We ran r2SCAN+rVV10 on rhombohedral Ba2SbI [R-3m, no. 166] and found that its shear modulus of elasticity is 13.6 GPa and its Young's modulus is 34 GPa.